Computed values

ωB97M-V/SMD//B3LYP-D4 run on In(OH)2(H2O)–NH2 in aqueous solution, pre-attack state, target bond denoted by the dash finished: bond order (Wiberg) of the In–N linkage to the departing fragment = 0.36, intrinsic atomic orbital (IAO) charge on the In center = 1.64 e, IAO-derived partial atomic charge on the N being displaced = -0.82 e, HOMO energy = -10.508 eV, LUMO level (possibly a diffuse orbital) = 0.161 eV